DFT results

The neutral mercury vacancy (V_Hg) (site 3 of 3) in Hg3Zn5S5Se3 [P3m1, #156] (48-atom supercell, elemental reference states) was studied in r²SCAN+D4, where its ΔEf equals 1.14 eV.
Within DFT-HSE06, neutral antisite titanium on the indium sublattice (Ti_In) in HfTiInN [P-3m1, #164] (32-atom supercell, elemental reference states) (remark: doubtful: it includes the strain energy of another functional's geometry) is found to have a ΔEf of 0.88 eV.
The neutral oxygen vacancy (V_O) (site 2 of 3) in Li2MnTeO6 [C2, #5] (30-atom supercell, elemental reference states) was studied in DFT-PBEsol, where its ΔEf equals 2.41 eV.
The neutral oxygen vacancy (V_O) (next to 2 Ru) in RuWO5 [Pmma, #51] (28-atom supercell, elemental reference states) was studied in revTPSS (remark: doubtful: it includes the strain energy of another functional's geometry), where its ΔEf equals 3.40 eV.